DFT results

1. Ag2Cu7Al3(010) slab [Imm2], 11.1 Å slab: r2SCAN work function 4.50 eV
2. Ti8Si(100) slab [I4/mmm], 8.6 Å slab: WC work function 2.87 eV
3. Rh4CuAl5 [P4/mmm], (101) surface, 11.6 Å film: PBEsol work function 4.06 eV
4. MnGaGe(001) slab [I4/mmm], 23.0 Å slab: r2SCAN (remark: doubtful) work function 4.91 eV
5. La2Au2Ga [P4/mbm], (100) surface, 3.9 Å film: r2SCAN work function 3.46 eV
6. WTiSi2C4(11-20) slab [P3m1], 4.7 Å slab: HSE12s work function 4.33 eV
7. Ti2RuCoSi2 [Pmn21], (100) surface, 7.6 Å film: mTASK work function 3.88 eV
8. Pd2Ni2AgIn5(11-20) slab [P3m1], 4.4 Å slab: optPBE-vdW work function 4.49 eV
9. SrMg5In2(010) slab [Immm], 8.7 Å slab: r2SCAN work function 3.43 eV
10. dihafnium silicide, (100) thin film, ≈10 Å thick, Hf → Nb substitution at the outermost Hf sites: r2SCAN work function 3.44 eV
11. V8Cr [I4/mmm], (100) surface, 17.7 Å film: r2SCAN work function 3.79 eV
12. ZrInSn2 [P4/mmm], (110) surface, 5.5 Å film: PBEsol work function 4.33 eV